[r²SCAN] CoZn2Si (P21): cell volume per atom = 12.3 A^3/atom
[r²SCAN] Hf2ZnSi4 (Cmcm): cell volume per atom = 15.9 A^3/atom
[a learned potential, on a structure that the potential relaxed and DFT didn't] Mn2Be13Al4 (P-6m2): MLIP-relaxed volume (no DFT relaxation) = 9.58 A^3/atom, energy of formation ΔEf from a machine-learned interatomic potential at the geometry optimized with that potential rather than DFT = -0.091 eV/atom, MLIP energy above competing phases (MLIP-relaxed structure, no DFT relaxation) = 9 meV atom⁻¹
[G0W0@r²SCAN] LiSi2N3 (P61): theoretical min. direct gap (G0W0, incl. SOC) = 6.48 eV, theoretical offset of the smallest direct gap above the band gap in G0W0 with SOC = 0.00 eV
[r²SCAN] CrNiSi (Pnma): cell volume per atom = 12.3 A^3/atom
[r²SCAN] Cu7Fe10TcO24 (C2/m): ΔEf = -1.34 eV/atom
[r²SCAN] Sr4SnO5 (P21/m): cell volume per atom = 17.2 A^3/atom
[r²SCAN+U] BaMnTaO5 (P-1): ΔEf = -2.96 eV/atom
[r²SCAN] LaMn2N2 (P-3m1): maximum local magnetic moment = 3.38 Bohr magnetons, magnetization = 0.00 T, magnitude of the spin polarisation P at the Fermi energy = 0.00 %, E(lowest non-FM order) − E(FM) = -509 meV per magnetic atom
[r²SCAN+rVV10] ordered Hg0.4Zn0.6Te (C2): cell volume per atom = 30.5 A^3/atom
[r²SCAN] TiMoPt2 (Pmma): cell volume per atom = 15.2 A^3/atom
[r²SCAN] YVCo3 (R-3m): ΔEf = -0.07 eV/atom
[r²SCAN] P2O3F4 (C2/c): volumetric mass density = 2.28 g/cc, E_coh = 4.60 eV/atom
[r²SCAN] Nb8Si (Cmcm): volumetric mass density = 8.11 g/cc, E_compound − E_competing phases = 5 meV atom⁻¹, E_coh = 6.45 eV/atom, DOS at the Fermi level = 0.95 per eV per atom
[r²SCAN] CaLaNi (Cmcm): volumetric mass density = 4.46 g/cc, E_compound − E_competing phases = 1 meV atom⁻¹, E_coh = 3.73 eV/atom, DOS at the Fermi level = 0.85 per eV per atom
[r²SCAN] Ti4In3B2 (Pm): ΔEf = -0.54 eV/atom